Calculated properties

crystal  space group  system  method  remark  energy relative to the Pnma structure [meV/atom]
PdGe  P6_3/mmc  starting from the wurtzite structure  DFT (PBE)  -  340.0
PtSi  P63mc  -  DFT (r2SCAN)  doubtful: it includes the strain energy of another functional's geometry  275.9